When CuAlSSe (I212121) (+1% biaxial strain in the (010) plane) is calculated with SevenNet-l3i5 (machine-learned potential), the energy relative to the unstrained cell is 0.996 meV/atom and the mean in-plane stress, positive in tension is 0.780 GPa.
We ran HSE on SiGe3N4O2 (#1) (ε_biax = +1.5% in the (001) plane) (remark: doubtful: two programs disagree under PBEsol) and found that its energy relative to the unstrained cell is 4.342 meV/atom.